{"formula": "cubic AlP", "case": "Ru-for-Al substitution, charge +1", "xc": "HSE06", "distance from Ru to P (the 4 nearest P) [Å]": 2.28, "stretching force constant between Ru and P (the 4 nearest P) [eV/Å²]": 9.7}